DFT results

At the ωB97M-V//r2SCAN+rVV10 level, the reaction O-SiMe3* + SiCl4 → O-SiCl3* + SiMe3Cl (inhibitor's displacement; following O-H* + SiMe3(NMe2) → O-SiMe3* + HNMe2; the grafted Si is bonded to one O of the surface) on alpha-cristobalite SiO₂ (101) surface, single silanol coverage 4.9 /nm² (1.63 nm² cell) (remark: not checked against measurements) shows an adsorption energy before reaction (negative if bound) of -0.48 eV, a reaction energy (from the separated reactants to the separated products) of -0.17 eV, a reaction energy (from the separated reactants to the adsorbed products, before desorption) of -0.65 eV and a desorption energy of the gaseous product of 0.49 eV.
According to r2SCAN+rVV10, the reaction AsH3(g) → AsH2* + H* (dissociative adsorption) at the two atoms of one dimer (bare Si and bare Si) on Si(001)-(2×1) with all other surface sites capped by Br (2.36 nm² cell) (remark: not checked against measurements) has an adsorption energy before reaction (negative if bound) of -1.16 eV and a reaction energy (from the separated reactants to the product) of -2.62 eV.